Simulation summary

We ran r²SCAN on an interstitial C atom close to the interface between SiO2 and 4H-SiC(1-100) (located 1.0 Å inside the amorphous SiO2 layer from interface 1, coordinated by 1 C + 1 O at charge +2 and by 1 O at charge -2) (remark: one site in one model; one charge is only metastable; includes a wider rearrangement of the stack; its rebonding leaves an atom further out short of a bond; the same calculation in HSE06 missed its lab check) and found that its transition level above valence band of 4H-SiC (+2/+1) is -0.77 eV and its transition level above valence band of 4H-SiC (-1/-2) is 2.99 eV.